Calculated properties

rhombohedral ordered Ge0.125Si0.875 (space group R-3m), substitutional Mg impurity at the Si site (next to 6 Si), on 1 of 28 sublattice sites by DFT-HSE06 (remark: doubtful: it includes the strain energy of another functional's geometry) -> substitution energy -0.08 eV
trigonal Ga3Al3P5Sb (space group P3m1), substitutional Si impurity at the Al site (site 1 of 3), on 1 of 9 sublattice sites by DFT-HSE06 -> substitution energy 2.24 eV
Lu2SiO5 (space group P21/c), W substituting for Lu (site 2 of 2), 1 in 8 by DFT-r2SCAN -> substitution energy 7.95 eV
hexagonal YFeCo3B (space group P6/mmm), substitutional Al impurity at the B site, on 1 of 6 sublattice sites by optB88-vdW (remark: doubtful: it includes the strain energy of another functional's geometry) -> substitution energy 1.43 eV
monoclinic PdCu5Zn6 (space group C2/m), substitutional In impurity at the Zn site (next to 6 Cu, 2 Pd and 4 Zn), on 1 of 18 sublattice sites by SevenNet-0 (machine-learned potential) (remark: doubtful: it relaxed to a cell whose proportions differ from the given one's by over 8%) -> substitution energy 0.27 eV
cubic PdZn7 (space group Fm-3m), substitutional Li impurity at the Pd site, on 1 of 4 sublattice sites by optB88-vdW (remark: doubtful: it includes the strain energy of another functional's geometry) -> substitution energy 0.46 eV
cubic Ag4SnBi (space group F-43m), substitutional In impurity at the Bi site, on 1 of 4 sublattice sites by PET-OMat-S (machine-learned potential) -> substitution energy 0.00 eV
ferroelectric RbH2PO4 (space group Fdd2), S substituting for O (next to 1 H and 1 P), 1 in 16 by r²SCAN+D3(BJ)-ATM -> substitution energy 3.07 eV
tetragonal Ir3Ga2Al (space group P4/mmm), substitutional Si impurity at the Ga site, on 1 of 8 sublattice sites by PET-MAD-S 1.6 (machine-learned potential) -> substitution energy 0.08 eV
tetragonal NbAs (niobium monoarsenide) (space group I4_1md), substitutional Cd impurity at the Nb site, on 1 of 18 sublattice sites by SevenNet-0+D3(BJ) (machine-learned potential) -> substitution energy 2.51 eV
orthorhombic CuCoSnS4 (space group Imma), substitutional Al impurity at the Co site, on 1 of 4 sublattice sites by BEEF-vdW (remark: doubtful: it includes the strain energy of another functional's geometry) -> substitution energy -1.97 eV
D011 nickel trialuminide, substitutional Cd impurity at the Al site (3-fold site), on 1 of 24 sublattice sites by DFT (LDA) (remark: doubtful: it includes the strain energy of another functional's geometry) -> substitution energy 0.94 eV
tetragonal Mg4Sc3Ag (space group P4/mmm), substitutional Hf impurity at the Sc site (14-fold site), on 1 of 12 sublattice sites by DFT-HSE06 -> substitution energy 0.61 eV
Sr2HfS4 (space group Pbam), F substituting for S (next to 2 Hf), 1 in 16 by DFT-r2SCAN -> substitution energy -1.04 eV
rhombohedral ordered GaP0.75As0.25 (space group R3m), substitutional Cd impurity at the Ga site (site 6 of 8), on 1 of 24 sublattice sites by DFT (LDA) (remark: doubtful: it includes the strain energy of another functional's geometry) -> substitution energy 1.51 eV
A15 V3Ni, substitutional Bi impurity at the vanadium site, on 1 of 24 sublattice sites by N12 (remark: doubtful: it includes the strain energy of another functional's geometry) -> substitution energy 1.30 eV
tetragonal FeNiGa2 (space group P4/mmm), substitutional Zn impurity at the Fe site, on 1 of 8 sublattice sites by MACE-MPA-0 (machine-learned potential) -> substitution energy 0.86 eV
beta-trisilicon tetranitride (space group P6_3/m), substitutional Rh impurity at the Si site, on 1 of 18 sublattice sites by DFT-HSE06 -> substitution energy 7.26 eV
chalcopyrite ZnSnAs2 (space group I-42d), Si substituting for Zn, 1 in 10 by MS-PBEl (remark: doubtful: it includes the strain energy of another functional's geometry) -> substitution energy 1.47 eV
hexagonal LuCuSi (space group P6_3/mmc), substitutional Ca impurity at the Lu site, on 1 of 8 sublattice sites by rev-vdW-DF2 (remark: doubtful: it includes the strain energy of another functional's geometry) -> substitution energy 0.58 eV
ZrTi2Nb2N5 (space group I4mm), O substituting for N (next to 5 Ti and 1 Zr), 1 in 25 by DFT-HSE06 (remark: doubtful: it includes the strain energy of another functional's geometry) -> substitution energy -1.47 eV
tetragonal BaCa2Mg (space group P4/mmm), substitutional In impurity at the Mg site, on 1 of 8 sublattice sites by r²SCAN+D3(BJ)-ATM+SOC -> substitution energy -1.16 eV
tetragonal Au9CuIn2 (space group P4/mmm), substitutional Ag impurity at the Au site (site 4 of 4), on 1 of 18 sublattice sites by SOGGA11 (remark: doubtful: it includes the strain energy of another functional's geometry) -> substitution energy 0.02 eV
tetragonal HfPd6Al (space group P4/mmm), substitutional Zn impurity at the Pd site (next to 4 Hf and 8 Pd), on 1 of 24 sublattice sites by DFT-r2SCAN (remark: doubtful) -> substitution energy -0.09 eV